r2SCAN+rVV10 run on slab of Pca2_1 Hf₀.₅Zr₀.₅O₂(111) in contact on both sides with the (111) surface of short-circuited platinum electrodes, film thickness 8 cation planes, chemically ordered alloy, face-centered cubic platinum strained in-plane to match the film, atomically sharp interfaces, single-domain state, P measured from cubic fluorite (remark: not checked against measurements) finished: lower principal misfit strain in the electrode fitted to the film (+ tensile, − compressive) = -3.1 %, upper principal value of the electrode's lattice-mismatch strain when fitted to the film (positive if stretched) = -0.5 %
r2SCAN+rVV10 run on TiC/ZnO/TiC stack in short circuit ((0001)-oriented wurtzite film, C-terminated (111) electrodes), 8 cation monolayers, single-domain state, abrupt contacts to rs-TiC strained onto the film (remark: not checked against measurements) finished: lower principal misfit strain in the electrode fitted to the film (+ tensile, − compressive) = 5.7 %, upper principal value of the electrode's lattice-mismatch strain when fitted to the film (positive if stretched) = 5.7 %
r2SCAN+rVV10 run on a shorted capacitor of wurtzite Al0.86Sc0.14N (0001) between W-ended WN(0001) electrodes, 8 cation planes thick, ordered alloy with zigzag chains of the rarer cation, NiAs-type WN strained to fit the film, abrupt single-domain model (remark: not checked against measurements) finished: lower principal misfit strain in the electrode fitted to the film (+ tensile, − compressive) = -1.3 %, upper principal value of the electrode's lattice-mismatch strain when fitted to the film (positive if stretched) = -1.0 %